Calculated properties

Hg2PuO5 in C2/c by r2SCAN → mean Bader basin volume (Hg) 21.0 Å³, mean Bader basin volume (Pu) 14.3 Å³, mean Bader basin volume (O) 13.9 Å³